First-principles data

- Cd2Re2O7 (space group Fd-3m): DFT-r2SCAN mean net atomic charge of Cd from Bader analysis 1.34 e, mean net atomic charge of Re from Bader analysis 2.65 e, mean net atomic charge of O from Bader analysis -1.14 e